We ran optB88-vdW on K₂BaIrO₄ (space group I4̄m2) (-1% biaxial strain in the (001) plane) and found that its magnetic moment is 0.0 μB/atom.

When Hf2MnPt9 (space group P4/mmm) is calculated with PBEsol, the lowest optical phonon at the zone centre (negative if imaginary) is 64.42 cm⁻¹.

We ran MS0 on Ga₃AlN₂As₂ (space group Pm) and found that its computed band gap is 0.0 eV.

We ran AM05 on Ti4MoGeSi2 (space group Imm2) (remark: doubtful: it includes the strain energy of another functional's geometry) and found that its formation energy is -0.5 eV/atom.

We ran r2SCAN on CuCr2Te4 (space group Fd-3m) (spins up-up-down-down) and found that its computed band gap is 0.0 eV.

When MnAuCoGe (space group F4̄3m) is calculated with PBEsol+DMFT, the largest lasting moment of a d shell in the paramagnet is 3.794 μB and the largest instantaneous moment of a d shell is 3.892 μB.

We ran TM on ScZrSnN (space group P6̄m2) and found that its density of states within about 0.2 eV of the Fermi level is 0.352 states/eV per atom.

When Ca₄Ni₄Ga (space group C2/m) is calculated with HISS, the computed band gap is 0.0 eV.